| Formula | Space group | measured | Method | Calculated band gap [eV] |
|---|---|---|---|---|
| rhombohedral antimony | - | Sb (amorphous): band gap = 0.1 eV | HSE06+D3(BJ) | 0.00 |
| In1 K1 Te2 | I4/mcm | - | HSE06 | 1.69 |
| HgCl (mercurous chloride) | I4/mmm | band gap = 3.5 eV | M06-SX | 4.00 |
| Pb3 Si5 | R3m | - | LDA | 0.00 |